Calculated properties

| compound | space group | case | theory | remark | result |
|---|---|---|---|---|---|
| Fe₂Pt₂Ni₅ | C2/m | (100) surface plane, film thickness 12.0 Å | r2SCAN | - | mean distance to the closest neighbouring atom 2.459 Å; distance between the top and bottom atomic planes of the slab 10.40 Å; min. internuclear distance 2.415 Å |
| Hg₃Zn₂Te₅ | Imm2 | (100) surface plane, film thickness 6.7 Å | HSE06 | - | mean distance to the closest neighbouring atom 2.683 Å; distance between the top and bottom atomic planes of the slab 4.985 Å; min. internuclear distance 2.602 Å |
| RhPtGe₂ | Pmn2₁ | (100) surface plane, film thickness 9.1 Å | r2SCAN | - | mean distance to the closest neighbouring atom 2.438 Å; distance between the top and bottom atomic planes of the slab 7.271 Å; min. internuclear distance 2.394 Å |
| Ti2Al | P63/mmc | (10-10) surface, 3.9 Å film | r2SCAN | - | mean distance to the closest neighbouring atom 2.640 Å; distance between the top and bottom atomic planes of the slab 2.633 Å; min. internuclear distance 2.579 Å |
| IrCo2Pt | R-3m | (11-20) surface, 6.6 Å film | r2SCAN | - | mean distance to the closest neighbouring atom 2.509 Å; distance between the top and bottom atomic planes of the slab 5.315 Å; min. internuclear distance 2.441 Å |
| BaYPt₂ | P4/mmm | (110) surface plane, film thickness 7.5 Å | r2SCAN | - | mean distance to the closest neighbouring atom 2.978 Å; distance between the top and bottom atomic planes of the slab 5.863 Å; min. internuclear distance 2.834 Å |
| La₂Se₃ | P2₁/m | (001) surface plane, film thickness 8.4 Å | HSE06 | - | mean distance to the closest neighbouring atom 2.860 Å; distance between the top and bottom atomic planes of the slab 6.594 Å; min. internuclear distance 2.808 Å |
| InGa₄Al | C2/m | (110) surface plane, film thickness 11.8 Å | PBEsol | - | mean distance to the closest neighbouring atom 2.688 Å; distance between the top and bottom atomic planes of the slab 10.53 Å; min. internuclear distance 2.627 Å |
| PtPdZn₄ | C2/m | (100) surface plane, film thickness 16.2 Å | r2SCAN | - | mean distance to the closest neighbouring atom 2.645 Å; distance between the top and bottom atomic planes of the slab 14.76 Å; min. internuclear distance 2.607 Å |
| PtPd₅Ag₄ | P4/mmm | (110) surface plane, film thickness 3.9 Å | r2SCAN | - | mean distance to the closest neighbouring atom 2.735 Å; distance between the top and bottom atomic planes of the slab 2.018 Å; min. internuclear distance 2.670 Å |
| Nb₂WS₆ | C2/m | ultrathin sheet, 2L | r²SCAN+D3(BJ) | - | mean distance to the closest neighbouring atom 2.418 Å; thickness d from the bottommost to the topmost atom 9.274 Å; average interlayer spacing 6.043 Å |
| HfVS₂Se₂ | C2/m | ultrathin sheet, 1L nanosheet | rVV10 | - | mean distance to the closest neighbouring atom 2.499 Å; thickness d from the bottommost to the topmost atom 3.190 Å; lattice constant a 3.546 Å; cell parameter along the b axis 6.174 Å |
| NpSeO5 | P21/m | sheet, 1 layer | rVV10 | doubtful: the cells may be in different spin or electronic states, so their differences needn't come from the stated change | mean distance to the closest neighbouring atom 1.752 Å; thickness d from the bottommost to the topmost atom 3.304 Å; lattice constant a 4.309 Å; cell parameter along the b axis 9.592 Å |
| Hf₂IrPd | Cmcm | (010) surface plane, film thickness 9.6 Å | r2SCAN | - | mean distance to the closest neighbouring atom 2.719 Å; distance between the top and bottom atomic planes of the slab 7.290 Å; min. internuclear distance 2.642 Å |
| Pd₂Al | I4/mmm | (110) surface plane, film thickness 14.5 Å | r2SCAN | - | mean distance to the closest neighbouring atom 2.530 Å; distance between the top and bottom atomic planes of the slab 12.56 Å; min. internuclear distance 2.469 Å |
| Fr₂AsOF₅ | I4mm | (100) surface plane, film thickness 12.7 Å | HSE06 | - | mean distance to the closest neighbouring atom 2.075 Å; distance between the top and bottom atomic planes of the slab 11.84 Å; min. internuclear distance 1.654 Å |